Simulation summary

With r2SCAN meta-GGA, we obtain for Ca<sub>4</sub>Sr<sub>2</sub>Ba<sub>3</sub> (space group C2/m, No. 12) an electronic density of states at the Fermi level N(E<sub>F</sub>) of 0.84 per eV per atom.

With r2SCAN meta-GGA, we obtain for Hf5NbIn2 (space group I4/mmm) an electronic density of states at the Fermi level N(E<sub>F</sub>) of 0.71 per eV per atom.